Calculated properties

Calculations on a thin film exposing the (0001) face of Sc3Zr (t ≈ 8 Å, outermost Sc atoms replaced with Y) with MGGAC yield a WF of 4.02 eV.
With HSE06, we obtain for the (11-20) Au2Sn3 surface (space group R-3c) (d_slab = 10.9 Å) a WF of 4.31 eV.
Calculations on the (110) surface of LaYCu2 (space group Fm-3m) (9.9 Å film) with HSE06 yield a WF of 2.94 eV.
Calculations on the (100) Sc5Bi4Te surface (space group I4/m) (d_slab = 9.3 Å) with HISS yield a WF of 3.71 eV.
With HSE06, we obtain for the (110) surface of Nb5Mo4Ru (space group P4/mmm) (9.0 Å film) a WF of 4.54 eV.
Calculations on the (110) LaYAgCu surface (space group P4mm) (d_slab = 7.5 Å) with r2SCAN yield a WF of 3.08 eV.
Calculations on the (100) BaPtPdIn2 surface (space group P4/nmm) (d_slab = 9.5 Å) with WC (remark: doubtful: the cells may differ in a second way, such as a distortion that only some of them made, so their differences needn't come from the stated change) yield a WF of 3.12 eV.
With LDA, we obtain for a two-dimensional crystal of NiSeS (space group R-3m) (thickness 1 layer) a WF of 5.15 eV.